Within DFT-PBE, hexagonal B6Hf2Ta (space group #191) is found to have a shear modulus of 222.9 GPa and a Young's modulus of 523 GPa.
Within DFT-PBE, orthorhombic Al2B6Lu (space group #51) is found to have a shear modulus of 130 GPa and a Young's modulus of 315 GPa.
Within DFT-PBE, YAu4In (space group F-43m) is found to have a shear modulus of 30.1 GPa and a Young's modulus of 82 GPa.
Measurements on HfN (Fm-3m) find a shear modulus of 202 GPa (cubic) and a Young's modulus of 464 GPa (NaCl type). Within DFT-PBE, rock-salt hafnium nitride (space group #225) is found to have a shear modulus of 152 GPa and a Young's modulus of 383 GPa.
Within DFT-r2SCAN, MnBe (space group P63/mmc) is found to have a shear modulus of 97 GPa and a Young's modulus of 219 GPa.
hexagonal AsAuLa (space group #194) was studied in DFT-r2SCAN, where its shear modulus equals 36 GPa and its Young's modulus equals 93 GPa.
Within DFT-r2SCAN, ScIr3B2 (space group P6/mmm) (no spin) is found to have a shear modulus of 146 GPa and a Young's modulus of 373 GPa.
Within r2SCAN+rVV10, ThGeF8 (space group Cm) is found to have a shear modulus of 17 GPa and a Young's modulus of 44 GPa.
tetragonal Cu3Ru2Sc3Zn4 (space group #123) (NSP calculation) was studied in DFT-r2SCAN, where its shear modulus equals 52 GPa and its Young's modulus equals 136 GPa.
Nd3B2N4 (space group Immm) was studied in DFT-PBE, where its shear modulus equals 88.6 GPa and its Young's modulus equals 221 GPa.
hexagonal BeGaGd (space group #187) was studied in DFT-r2SCAN, where its shear modulus equals 45.1 GPa and its Young's modulus equals 113 GPa.
Within r2SCAN+rVV10, orthorhombic AuRbTe (space group #51) is found to have a shear modulus of 10 GPa and a Young's modulus of 24 GPa.
Within DFT-PBE, tetragonal AuIn6Pd2Rh2 (space group #123) is found to have a shear modulus of 26 GPa and a Young's modulus of 72 GPa.
MgSc2Se4 (space group Imma) was studied in DFT-r2SCAN, where its shear modulus equals 37 GPa and its Young's modulus equals 92 GPa.
orthorhombic HgKO4V (space group #63) was studied in DFT-r2SCAN, where its shear modulus equals 16 GPa and its Young's modulus equals 43 GPa.
Within DFT-r2SCAN, RhIrBe2 (space group I4/mmm) is found to have a shear modulus of 125 GPa and a Young's modulus of 320 GPa.
half-Heusler LuPtSb was studied in r2SCAN+rVV10, where its shear modulus equals 58 GPa and its Young's modulus equals 150 GPa.
CsNa2H3 (space group Immm) was studied in DFT-r2SCAN, where its shear modulus equals 10.8 GPa and its Young's modulus equals 27 GPa.
Within DFT-r2SCAN, tetragonal CoFeRh3Sn (space group #139) is found to have a shear modulus of 53 GPa and a Young's modulus of 146 GPa.
Within r2SCAN+rVV10, RbSc2F7 (space group I4/mmm) is found to have a shear modulus of 31 GPa and a Young's modulus of 82 GPa.
Within r2SCAN+rVV10, tetragonal BaSb2Zn (space group #139) is found to have a shear modulus of 27 GPa and a Young's modulus of 67 GPa.
V2Al (space group I4/mmm) was studied in DFT-r2SCAN, where its shear modulus equals 89 GPa and its Young's modulus equals 216 GPa.
Within r2SCAN+rVV10, rhombohedral AuCoO2 (space group #166) is found to have a shear modulus of 74 GPa and a Young's modulus of 199 GPa.
Within DFT-r2SCAN, tetragonal CoGeHNb (space group #129) is found to have a shear modulus of 99 GPa and a Young's modulus of 255 GPa.
Within DFT-r2SCAN, orthorhombic CePdSn (space group #62) is found to have a shear modulus of 32 GPa and a Young's modulus of 85 GPa.
Within DFT-r2SCAN, orthorhombic FO7Ta3 (space group #65) is found to have a shear modulus of 128 GPa and a Young's modulus of 330 GPa.
Within DFT-r2SCAN, tetragonal AsCo2LiP (space group #123) is found to have a shear modulus of 47 GPa and a Young's modulus of 123 GPa.
monoclinic FeN2Si (space group #9) was studied in DFT-r2SCAN, where its shear modulus equals 105 GPa and its Young's modulus equals 270 GPa.
cubic ReTa2V (space group #225) was studied in DFT-r2SCAN, where its shear modulus equals 95.9 GPa and its Young's modulus equals 250 GPa.
orthorhombic AlSc (space group #63) was studied in DFT-r2SCAN, where its shear modulus equals 45 GPa and its Young's modulus equals 113 GPa.
monoclinic Gd2GeMgO6 (space group #14) was studied in DFT-r2SCAN, where its shear modulus equals 96 GPa and its Young's modulus equals 244 GPa.
Within DFT-r2SCAN, orthorhombic CuGe3Li2Y3 (space group #38) is found to have a shear modulus of 55.8 GPa and a Young's modulus of 133 GPa.